Relaxed structures from a DFT study of Tl on Si's site at the 90° Shockley partial in Si (Fd-3m)

They can include metastable forms and reference structures, such as a clean host or a free molecule. Learned potentials proposed many of the starting structures, and made any amorphous part.

The defect in the dipole's cell (Si575Tl, charge -1), relaxed in r2SCAN:
576
Lattice="18.8433 -18.9121 -0.0004 21.0148 18.9121 -0.0003 0 0 15.3992" pbc="T T T"
Si 23.084 -12.992 0.045
Si 18.672 -12.202 0.042
Si 25.256 -12.158 0.035
Si 11.948 -9.824 0.036
Si 14.181 -9.03 0.002
Si 9.703 -5.788 0.05
Si 26.253 9.052 0.001
Si 28.493 9.854 0.036
Si 15.167 12.169 0.035
Si 21.751 12.213 0.041
Si 17.339 13.005 0.044
Si 21.01 -16.15 0.106
Si 16.562 -15.347 0.098
Si 16.458 -12.987 0.052
Si 7.473 -6.658 0.055
Si 9.693 -3.372 0.07
Si 31.767 -2.872 0.123
Si 5.064 -2.747 0.112
Si 35.368 2.764 0.115
Si 8.647 2.896 0.128
Si 30.923 3.441 0.098
Si 4.342 3.568 0.104
Si 30.764 5.822 0.057
Si 32.972 6.702 0.057
Si 23.965 13.003 0.051
Si 17.237 15.358 0.102
Si 23.866 15.362 0.097
Si 19.414 16.165 0.105
Si 37.941 -0.39 0.197
Si 2.479 0.404 0.199
Si 4.736 -0.392 0.265
Si 35.684 0.405 0.262
Si 31.307 -0.593 0.528
Si 9.088 0.618 0.534
Si 29.037 -0.654 1.41
Si 11.358 0.627 1.422
Si 15.744 -0.396 1.686
Si 22.42 -0.381 1.747
Si 18.005 0.395 1.748
Si 24.683 0.41 1.681
Si 26.369 -5.926 1.839
Si 26.433 -3.59 1.797
Si 13.148 -3.472 1.823
Si 19.901 -3.538 1.823
Si 28.657 -2.925 1.799
Si 15.449 -2.741 1.815
Si 22.136 -2.732 1.81
Si 18.283 2.745 1.81
Si 24.95 2.764 1.845
Si 11.775 2.908 1.781
Si 13.989 3.593 1.799
Si 20.519 3.55 1.822
Si 14.054 5.931 1.839
Si 15.3 -9.83 1.932
Si 21.947 -9.845 1.916
Si 28.52 -9.799 1.861
Si 17.53 -9.049 1.919
Si 24.143 -9.039 1.905
Si 30.737 -6.792 1.855
Si 17.562 -6.687 1.874
Si 24.163 -6.697 1.862
Si 13.084 -5.852 1.88
Si 19.794 -5.897 1.864
Si 27.199 3.549 1.95
Si 20.631 5.91 1.864
Si 27.318 5.895 1.915
Si 16.258 6.703 1.862
Si 22.864 6.701 1.875
Si 9.686 6.797 1.857
Si 16.281 9.047 1.904
Si 22.897 9.065 1.918
Si 11.905 9.805 1.86
Si 18.476 9.856 1.916
Si 25.129 9.851 1.931
Si 17.701 -16.139 2.032
Si 19.896 -15.348 2.023
Si 13.104 -13.004 1.989
Si 19.788 -12.992 1.974
Si 15.327 -12.2 1.974
Si 21.985 -12.198 1.964
Si 10.814 -9.021 1.962
Si 10.826 -6.618 1.964
Si 32.913 -5.977 1.963
Si 6.316 -5.886 1.985
Si 32.849 -3.644 2.033
Si 6.242 -3.514 2.024
Si 34.981 -2.756 2.037
Si 8.463 -2.649 2.031
Si 5.439 2.768 2.039
Si 7.567 3.66 2.04
Si 7.508 5.991 1.966
Si 29.596 6.626 1.962
Si 29.609 9.031 1.963
Si 18.438 12.21 1.962
Si 25.102 12.221 1.969
Si 20.636 13.006 1.972
Si 20.53 15.362 2.022
Si 22.727 16.155 2.029
Si 1.407 -0.397 2.117
Si 39.013 0.412 2.116
Si 32.034 2.683 2.061
Si 34.233 3.537 2.054
Si 34.616 -0.409 2.21
Si 5.803 0.422 2.213
Si 8.083 -0.312 2.393
Si 32.339 0.328 2.381
Si 12.373 -0.305 3.417
Si 28.037 0.324 3.396
Si 25.749 -0.393 3.585
Si 14.666 0.404 3.586
Si 29.654 -3.773 3.741
Si 16.551 -3.538 3.747
Si 23.204 -3.528 3.738
Si 18.811 -2.75 3.743
Si 25.426 -2.738 3.712
Si 12.023 -2.646 3.74
Si 19.081 -0.399 3.679
Si 21.335 0.409 3.678
Si 14.996 2.746 3.714
Si 17.217 3.539 3.739
Si 10.772 3.756 3.731
Si 18.642 -9.838 3.849
Si 25.226 -9.827 3.834
Si 27.422 -9.052 3.789
Si 20.856 -9.046 3.837
Si 14.197 -6.665 3.809
Si 20.886 -6.688 3.793
Si 27.425 -6.734 3.768
Si 29.648 -6.072 3.777
Si 16.452 -5.901 3.794
Si 23.1 -5.884 3.781
Si 28.378 2.669 3.769
Si 21.584 2.763 3.757
Si 23.837 3.548 3.759
Si 17.323 5.896 3.782
Si 23.968 5.915 3.798
Si 10.78 6.061 3.77
Si 12.999 6.737 3.768
Si 19.537 6.701 3.793
Si 26.215 6.715 3.826
Si 13.002 9.057 3.787
Si 19.57 9.06 3.835
Si 15.197 9.837 3.833
Si 21.784 9.854 3.847
Si 16.463 -12.983 3.904
Si 23.084 -12.992 3.895
Si 18.676 -12.198 3.894
Si 25.256 -12.16 3.885
Si 11.93 -9.846 3.886
Si 14.169 -9.046 3.852
Si 7.473 -6.653 3.905
Si 9.704 -5.785 3.9
Si 9.694 -3.37 3.92
Si 30.727 3.383 3.915
Si 30.719 5.799 3.901
Si 32.951 6.667 3.906
Si 26.244 9.084 3.867
Si 28.492 9.862 3.887
Si 15.166 12.171 3.882
Si 21.75 12.214 3.891
Si 17.339 13.005 3.893
Si 23.965 13.002 3.9
Si 23.866 15.362 3.946
Si 21.01 -16.15 3.957
Si 16.58 -15.342 3.959
Si 31.771 -2.886 3.974
Si 5.064 -2.747 3.962
Si 37.942 -0.391 4.048
Si 2.479 0.405 4.048
Si 35.394 2.766 3.98
Si 8.647 2.896 3.977
Si 4.342 3.568 3.954
Si 17.237 15.357 3.951
Si 19.414 16.164 3.955
Si 4.736 -0.392 4.114
Si 35.687 0.404 4.111
Si 31.328 -0.604 4.371
Si 9.088 0.617 4.383
Si 29.052 -0.614 5.25
Si 11.357 0.626 5.271
Si 15.741 -0.397 5.536
Si 24.674 0.407 5.535
Si 26.433 -3.585 5.645
Si 28.648 -2.899 5.625
Si 22.412 -0.383 5.598
Si 18.002 0.395 5.598
Si 11.773 2.908 5.63
Si 13.987 3.592 5.646
Si 28.521 -9.801 5.711
Si 30.742 -6.801 5.711
Si 17.56 -6.69 5.724
Si 24.166 -6.692 5.711
Si 13.083 -5.854 5.729
Si 19.793 -5.899 5.713
Si 26.372 -5.923 5.688
Si 13.146 -3.474 5.673
Si 19.901 -3.539 5.672
Si 15.446 -2.742 5.665
Si 22.137 -2.733 5.66
Si 18.272 2.745 5.666
Si 24.968 2.754 5.666
Si 27.277 3.48 5.693
Si 20.502 3.552 5.681
Si 14.054 5.929 5.686
Si 20.626 5.912 5.716
Si 27.334 5.866 5.731
Si 16.257 6.703 5.71
Si 22.86 6.704 5.726
Si 9.687 6.796 5.707
Si 11.907 9.798 5.714
Si 13.092 -13.015 5.837
Si 19.79 -12.991 5.824
Si 15.319 -12.208 5.822
Si 21.987 -12.196 5.814
Si 15.295 -9.837 5.781
Si 21.949 -9.842 5.766
Si 17.526 -9.053 5.768
Si 10.812 -9.024 5.812
Si 24.145 -9.036 5.754
Si 10.825 -6.62 5.813
Si 32.916 -5.98 5.814
Si 6.315 -5.883 5.836
Si 7.509 5.99 5.816
Si 29.595 6.629 5.814
Si 16.28 9.048 5.752
Si 29.607 9.035 5.813
Si 22.893 9.069 5.77
Si 18.475 9.856 5.764
Si 25.121 9.867 5.791
Si 18.438 12.211 5.811
Si 25.098 12.233 5.826
Si 20.635 13.007 5.821
Si 17.709 -16.138 5.888
Si 19.903 -15.346 5.878
Si 32.854 -3.647 5.886
Si 6.242 -3.512 5.874
Si 34.983 -2.755 5.887
Si 8.463 -2.648 5.881
Si 31.956 2.663 5.879
Si 5.441 2.768 5.888
Si 34.183 3.524 5.875
Si 7.569 3.659 5.89
Si 20.529 15.362 5.872
Si 22.726 16.157 5.878
Si 1.407 -0.396 5.967
Si 39.014 0.412 5.967
Si 34.614 -0.408 6.059
Si 5.804 0.422 6.063
Si 8.084 -0.311 6.243
Si 32.331 0.322 6.236
Si 12.37 -0.306 7.266
Si 28.049 0.313 7.257
Si 25.752 -0.393 7.434
Si 14.663 0.403 7.436
Si 19.079 -0.399 7.529
Si 21.334 0.41 7.528
Si 27.424 -9.05 7.638
Si 20.886 -6.688 7.643
Si 27.426 -6.73 7.617
Si 29.646 -6.054 7.617
Si 16.451 -5.902 7.643
Si 23.1 -5.885 7.631
Si 29.648 -3.747 7.576
Si 16.55 -3.539 7.596
Si 23.204 -3.528 7.588
Si 18.812 -2.75 7.592
Si 25.427 -2.738 7.563
Si 12.021 -2.647 7.589
Si 14.986 2.747 7.565
Si 28.395 2.657 7.592
Si 21.602 2.762 7.593
Si 17.203 3.54 7.589
Si 23.866 3.548 7.597
Si 10.773 3.755 7.582
Si 17.319 5.897 7.632
Si 23.969 5.913 7.644
Si 10.78 6.059 7.62
Si 13.001 6.729 7.617
Si 19.533 6.704 7.643
Si 13.007 9.046 7.636
Si 23.086 -12.991 7.745
Si 18.673 -12.2 7.742
Si 25.258 -12.158 7.735
Si 11.928 -9.849 7.736
Si 18.64 -9.84 7.698
Si 25.228 -9.824 7.683
Si 14.167 -9.048 7.702
Si 20.854 -9.047 7.686
Si 14.197 -6.667 7.659
Si 9.703 -5.787 7.75
Si 26.225 6.68 7.661
Si 19.566 9.062 7.686
Si 26.25 9.063 7.702
Si 15.199 9.833 7.683
Si 21.78 9.857 7.697
Si 28.492 9.86 7.736
Si 15.169 12.167 7.732
Si 21.748 12.217 7.741
Si 17.34 13.004 7.743
Si 21.019 -16.15 7.806
Si 16.557 -15.347 7.798
Si 16.458 -12.987 7.752
Si 7.471 -6.654 7.755
Si 9.692 -3.371 7.769
Si 31.774 -2.885 7.825
Si 5.064 -2.746 7.812
Si 35.358 2.761 7.814
Si 8.647 2.895 7.828
Si 30.728 3.379 7.774
Si 4.349 3.569 7.804
Si 30.716 5.797 7.752
Si 32.948 6.663 7.756
Si 23.96 13.014 7.751
Si 17.238 15.357 7.802
Si 23.864 15.369 7.796
Si 19.414 16.165 7.805
Si 37.94 -0.39 7.897
Si 2.48 0.404 7.899
Si 4.737 -0.391 7.965
Si 35.681 0.403 7.963
Si 31.329 -0.606 8.229
Si 9.088 0.617 8.234
Si 29.057 -0.619 9.117
Si 11.358 0.626 9.122
Si 15.74 -0.397 9.385
Si 22.413 -0.384 9.446
Si 18 0.395 9.446
Si 24.676 0.406 9.385
Si 30.744 -6.805 9.545
Si 26.372 -5.925 9.537
Si 26.433 -3.586 9.496
Si 13.146 -3.474 9.522
Si 19.9 -3.54 9.521
Si 28.65 -2.905 9.478
Si 15.446 -2.742 9.514
Si 22.135 -2.734 9.509
Si 18.271 2.745 9.506
Si 24.968 2.753 9.516
Si 11.773 2.908 9.483
Si 27.277 3.478 9.507
Si 13.986 3.592 9.501
Si 20.502 3.553 9.514
Si 14.053 5.93 9.54
Si 15.294 -9.838 9.631
Si 21.949 -9.843 9.615
Si 28.522 -9.802 9.559
Si 17.526 -9.054 9.617
Si 24.145 -9.037 9.603
Si 17.559 -6.691 9.573
Si 24.166 -6.693 9.561
Si 13.082 -5.854 9.579
Si 19.792 -5.899 9.563
Si 20.626 5.912 9.561
Si 27.333 5.864 9.582
Si 16.257 6.704 9.563
Si 22.861 6.705 9.573
Si 9.687 6.795 9.556
Si 16.28 9.048 9.605
Si 22.894 9.069 9.615
Si 11.908 9.795 9.555
Si 18.475 9.857 9.617
Si 25.122 9.866 9.623
Si 17.709 -16.139 9.723
Si 19.902 -15.347 9.718
Si 13.091 -13.016 9.687
Si 19.79 -12.991 9.672
Si 15.318 -12.209 9.671
Si 21.986 -12.197 9.663
Si 10.812 -9.026 9.662
Si 10.825 -6.621 9.662
Si 32.917 -5.985 9.662
Si 6.315 -5.884 9.685
Si 32.855 -3.653 9.736
Si 6.242 -3.512 9.724
Si 34.983 -2.756 9.737
Si 8.463 -2.648 9.731
Si 31.954 2.662 9.744
Si 5.441 2.768 9.74
Si 34.181 3.522 9.727
Si 7.569 3.659 9.741
Si 7.509 5.99 9.666
Si 29.594 6.629 9.665
Si 29.606 9.034 9.662
Si 18.437 12.211 9.663
Si 25.099 12.232 9.665
Si 20.635 13.007 9.673
Si 20.529 15.363 9.722
Si 22.726 16.157 9.73
Si 1.407 -0.396 9.817
Si 39.013 0.412 9.816
Si 34.613 -0.409 9.913
Si 5.804 0.422 9.914
Si 8.084 -0.311 10.093
Si 32.329 0.319 10.094
Si 12.373 -0.305 11.117
Si 28.045 0.314 11.115
Si 25.75 -0.395 11.286
Si 14.666 0.404 11.287
Si 29.66 -3.785 11.411
Si 16.55 -3.539 11.445
Si 23.201 -3.529 11.437
Si 18.81 -2.75 11.441
Si 25.423 -2.74 11.412
Si 12.023 -2.646 11.439
Si 19.078 -0.399 11.376
Si 21.331 0.409 11.375
Si 14.996 2.747 11.416
Si 28.379 2.666 11.418
Si 21.584 2.763 11.43
Si 17.217 3.539 11.44
Si 23.836 3.549 11.433
Si 10.772 3.756 11.434
Si 18.641 -9.839 11.546
Si 25.226 -9.828 11.533
Si 27.423 -9.054 11.486
Si 20.855 -9.047 11.535
Si 14.197 -6.666 11.508
Si 20.886 -6.689 11.492
Si 27.426 -6.736 11.465
Si 29.653 -6.081 11.456
Si 16.451 -5.901 11.493
Si 23.099 -5.886 11.48
Si 17.323 5.896 11.482
Si 23.969 5.915 11.49
Si 10.78 6.061 11.47
Si 12.999 6.737 11.469
Si 19.537 6.701 11.493
Si 26.218 6.709 11.5
Si 13.002 9.056 11.488
Si 19.569 9.06 11.536
Si 26.245 9.081 11.539
Si 15.198 9.836 11.534
Si 21.784 9.854 11.547
Si 16.578 -15.345 11.637
Si 16.461 -12.985 11.6
Si 23.084 -12.992 11.594
Si 18.675 -12.199 11.591
Si 25.256 -12.161 11.584
Si 11.929 -9.849 11.586
Si 14.168 -9.047 11.552
Si 7.473 -6.655 11.605
Si 9.703 -5.786 11.599
Si 9.693 -3.37 11.619
Si 35.39 2.763 11.649
Si 30.722 3.383 11.636
Si 30.717 5.797 11.603
Si 32.949 6.664 11.607
Si 28.492 9.859 11.587
Si 15.166 12.17 11.585
Si 21.75 12.214 11.591
Si 17.338 13.005 11.594
Si 23.965 13.003 11.601
Si 23.866 15.362 11.647
Si 21.01 -16.15 11.655
Si 31.775 -2.896 11.674
Si 5.064 -2.747 11.662
Si 37.941 -0.391 11.747
Si 2.479 0.405 11.748
Si 8.647 2.896 11.679
Si 4.342 3.568 11.653
Si 17.237 15.358 11.653
Si 19.414 16.164 11.655
Si 4.736 -0.392 11.814
Si 35.684 0.404 11.813
Si 31.326 -0.62 12.084
Si 9.088 0.618 12.084
Si 29.049 -0.689 12.939
Si 11.358 0.627 12.972
Si 15.743 -0.396 13.236
Si 24.671 0.408 13.234
Si 26.421 -3.599 13.344
Si 28.646 -2.955 13.299
Si 22.412 -0.382 13.293
Si 18.005 0.396 13.298
Si 24.944 2.761 13.336
Si 11.775 2.908 13.332
Si 27.195 3.524 13.26
Si 13.989 3.594 13.349
Si 28.52 -9.799 13.411
Si 30.739 -6.793 13.406
Si 17.561 -6.688 13.422
Si 24.161 -6.7 13.41
Si 13.084 -5.852 13.429
Si 19.792 -5.899 13.412
Si 26.367 -5.934 13.385
Si 13.147 -3.473 13.372
Si 19.9 -3.539 13.37
Si 15.448 -2.741 13.365
Si 22.134 -2.734 13.359
Si 18.284 2.745 13.361
Si 20.519 3.55 13.373
Si 14.054 5.932 13.389
Si 20.631 5.91 13.413
Si 27.32 5.875 13.402
Si 16.258 6.703 13.412
Si 22.864 6.701 13.424
Si 9.686 6.797 13.407
Si 11.905 9.804 13.412
Si 13.1 -13.011 13.536
Si 19.787 -12.993 13.523
Si 15.323 -12.204 13.519
Si 21.984 -12.199 13.513
Si 15.299 -9.833 13.48
Si 21.946 -9.846 13.465
Si 17.529 -9.051 13.466
Si 10.812 -9.024 13.512
Si 24.142 -9.042 13.452
Si 10.825 -6.62 13.511
Si 32.915 -5.98 13.516
Si 6.316 -5.886 13.535
Si 7.508 5.991 13.516
Si 29.594 6.617 13.52
Si 16.28 9.047 13.454
Si 29.608 9.025 13.513
Si 22.897 9.065 13.467
Si 18.476 9.856 13.466
Si 25.128 9.852 13.481
Si 18.438 12.21 13.512
Si 25.102 12.221 13.521
Si 20.636 13.006 13.522
Si 17.701 -16.14 13.579
Si 19.896 -15.348 13.573
Si 32.853 -3.649 13.591
Si 6.242 -3.514 13.574
Si 34.981 -2.753 13.587
Si 8.463 -2.649 13.581
Si 32.017 2.679 13.574
Si 5.439 2.768 13.589
Si 34.223 3.527 13.552
Si 7.567 3.66 13.59
Si 20.529 15.362 13.572
Si 22.727 16.155 13.579
Si 1.407 -0.397 13.666
Si 39.014 0.412 13.665
Si 34.608 -0.406 13.761
Si 5.803 0.422 13.763
Si 8.084 -0.312 13.943
Si 32.327 0.332 13.939
Si 28.011 0.149 14.924
Si 12.373 -0.306 14.967
Si 25.728 -0.443 15.127
Si 14.667 0.404 15.136
Si 19.085 -0.396 15.229
Si 21.34 0.412 15.228
Si 27.423 -9.05 15.338
Si 20.878 -6.698 15.342
Si 27.425 -6.73 15.317
Si 29.645 -6.053 15.318
Si 16.458 -5.894 15.343
Si 23.089 -5.901 15.331
Si 29.646 -3.75 15.278
Si 23.186 -3.551 15.288
Si 16.555 -3.533 15.296
Si 25.397 -2.769 15.263
Si 18.816 -2.746 15.292
Si 12.023 -2.647 15.289
Si 14.996 2.747 15.265
Tl 28.469 2.654 15.31
Si 21.613 2.763 15.294
Si 17.217 3.539 15.289
Si 23.877 3.548 15.298
Si 10.772 3.756 15.282
Si 17.324 5.896 15.332
Si 23.972 5.911 15.344
Si 10.78 6.061 15.32
Si 12.999 6.736 15.318
Si 19.538 6.7 15.343
Si 13.003 9.055 15.338
Si 18.637 -9.843 15.397
Si 25.226 -9.825 15.383
Si 20.85 -9.053 15.385
Si 14.205 -6.655 15.358
Si 26.229 6.67 15.358
Si 19.57 9.059 15.385
Si 15.198 9.835 15.384
Si 21.785 9.853 15.397
